Task: estimate the DFT-PBEsol result for substitutional Pb on the Ta site (Pb(Ta)) in tetragonal TiTaV₂Ge₂ [P4mm] (1/4 substitution).
Answer: density of states within about 0.4 eV of the Fermi level 0.656 states/eV per atom

Task: estimate the HSE12s result for trigonal Ni₄Co₈PdPt₃ [P3m1].
Answer: density of states within about 0.4 eV of the Fermi level 0.302 states/eV per atom, spin polarisation near the Fermi level -10.73 % and largest spin moment on one atom 2.331 μB